Calculated properties

CuAu-type In₀.₅Ga₀.₅As, Sb substituting for Ga (Sb(Ga)), M_tot = 0 μ_B at q = +2, M_tot = 1 μ_B at q = +1 by HSE06 + one-dimensional multiphonon theory (remark: such values missed their lab check badly, and real capture can be far faster) -> direct multiphonon-emission cross section for conduction-band electron capture at room temperature, q = +2 2.4e-13 cm², direct multiphonon-emission cross section for conduction-band electron capture at 150 K, q = +2 5.3e-13 cm², direct multiphonon-emission cross section for conduction-band electron capture at 450 K, q = +2 1.5e-13 cm², Cn (300 K, direct multiphonon capture, defect charge q = +2 before capture) 1.5e-05 cm³/s, Eσ for electron capture near 300 K, initial charge state q = +2 -0.03 eV
AlN, Si-vacancy pair (Si(Al)–V(N)), overall spin moment 1 μB when the defect charge is -1, 0 μB when it is -2, metastable arrangement when it is -1 by DD-r2SCAN + one-dimensional multiphonon theory with HSE06 coupling (remark: one charge is never the lowest (negative U); such values missed their lab check badly, and real capture can be far faster) -> direct multiphonon-emission cross section for conduction-band electron capture at room temperature, q = -1 3.7e-19 cm²
alpha-quartz SiO2 [P3221], C on O's site next to P on Si's site, net spin 1 μB at charge 0 and 0 μB at charge -1 by r2SCAN + one-dimensional multiphonon theory with HSE06 coupling (remark: depends on where the coupling is taken; such values missed their lab check badly, and real capture can be far faster) -> direct multiphonon-emission cross section for conduction-band electron capture at room temperature, q = 0 5.8e-18 cm²
hexagonal La₂O₃ [P3̄m1], N substituting for O (N(O)), overall spin moment 0 μB when the defect charge is +7, 1 μB when it is +6, metastable arrangement when it is +6 by HISS + one-dimensional multiphonon theory with HSE06 coupling (remark: it has rearranged away from the named sites; one charge is never the lowest (negative U); an unsure charge correction; from an extrapolated curve; other routes probably dominate; such values missed their lab check badly, and real capture can be far faster) -> direct multiphonon-emission cross section for conduction-band electron capture at room temperature, q = +7 2.2e-15 cm²
tetragonal SrTiO₃ [I4/mcm], Tc substituting for Ti (Tc(Ti)), M_tot = 2 μ_B at q = +1, M_tot = 3 μ_B at q = 0 by HSE06 + one-dimensional multiphonon theory (remark: the carrier changes its orbital on the way; depends on the cell's size; may include a distortion of the host itself; from an extrapolated curve; such values missed their lab check badly, and real capture can be far faster) -> hole-capture cross section of the 0 charge state at room temperature, direct multiphonon process 4.8e-17 cm², hole-capture cross section of the 0 charge state at 150 K, direct multiphonon process 4.8e-17 cm², hole-capture cross section of the 0 charge state at 450 K, direct multiphonon process 5.9e-17 cm², hole trapping coefficient at room temperature via direct multiphonon emission, trap charge state 0 prior to capture 3.1e-10 cm³/s, activation energy of the hole capture cross section near 300 K for charge state 0 0.01 eV
polar orthorhombic HfO₂ [Pca2₁], O self-interstitial (Oᵢ), M_tot = 0 μ_B at q = 0, M_tot = 1 μ_B at q = -1 by DD-r2SCAN + one-dimensional multiphonon theory with HSE06 coupling (remark: a lower electronic state was found; one charge is never the lowest (negative U); from an extrapolated curve; such values missed their lab check badly, and real capture can be far faster) -> direct multiphonon-emission cross section for conduction-band electron capture at room temperature, q = 0 9.8e-16 cm²
wurtzite BeO [P6₃mc], interstitial H (Hᵢ), M_tot = 1 μ_B at q = 0, M_tot = 0 μ_B at q = -1 by HISS + one-dimensional multiphonon theory with HSE06 coupling (remark: one charge is never the lowest (negative U); other routes probably dominate; such values missed their lab check badly, and real capture can be far faster) -> hole-capture cross section of the -1 charge state at room temperature, direct multiphonon process 4e-19 cm²
InP, Na substituting for In (Na(In)), M_tot = 1 μ_B at q = -1, M_tot = 0 μ_B at q = -2 by HISS + one-dimensional multiphonon theory with HSE06 coupling (remark: from an extrapolated curve; near or past the s-wave limit, so it only shows fast capture; such values missed their lab check badly, and real capture can be far faster) -> hole-capture cross section of the -2 charge state at room temperature, direct multiphonon process 3.6e-14 cm²
4H-SiC [P6₃mc], P-vacancy pair (P(C)–V(C)), on a hexagonal C lattice site and a quasi-cubic C lattice site, respectively, total spin moment 0 μB in the +1 charge state and 1 μB in the 0 charge state by HSE06 + one-dimensional multiphonon theory (remark: one charge is never the lowest (negative U); from an extrapolated curve; other routes probably dominate; such values missed their lab check badly, and real capture can be far faster) -> direct multiphonon-emission cross section for conduction-band electron capture at room temperature, q = +1 8.7e-16 cm², direct multiphonon-emission cross section for conduction-band electron capture at 150 K, q = +1 1.3e-15 cm², direct multiphonon-emission cross section for conduction-band electron capture at 450 K, q = +1 7.6e-16 cm², Cn (300 K, direct multiphonon capture, defect charge q = +1 before capture) 1.7e-08 cm³/s, Eσ for electron capture near 300 K, initial charge state q = +1 -0.01 eV, hole-capture cross section of the 0 charge state at room temperature, direct multiphonon process 3e-23 cm²
wurtzite ZnO [P63mc], Ga on Zn's site next to a vacancy of Zn, net spin 2 μB at charge +1 and 1 μB at charge 0 by DD-r2SCAN + one-dimensional multiphonon theory with HSE06 coupling (remark: the carrier changes its orbital on the way; from an extrapolated curve; other routes probably dominate; such values missed their lab check badly, and real capture can be far faster) -> direct multiphonon-emission cross section for conduction-band electron capture at room temperature, q = +1 6.5e-21 cm²
α-Al2O3 [R-3c], C on O's site next to a vacancy of O, net spin 1 μB at charge -1 and 0 μB at charge -2, in a metastable form at charge -1 by r2SCAN + one-dimensional multiphonon theory with HSE06 coupling (remark: such values missed their lab check badly, and real capture can be far faster) -> direct multiphonon-emission cross section for conduction-band electron capture at room temperature, q = -1 3.6e-20 cm²
Si, Au-Bi pair (Au(Si)–Bi(Si)), overall spin moment 3 μB when the defect charge is +1, 2 μB when it is 0, metastable arrangement when it is 0 by r2SCAN + one-dimensional multiphonon theory with HSE06 coupling (remark: the spin is unsure; a lower electronic state was found; such values missed their lab check badly, and real capture can be far faster) -> hole-capture cross section of the 0 charge state at room temperature, direct multiphonon process 1.1e-14 cm²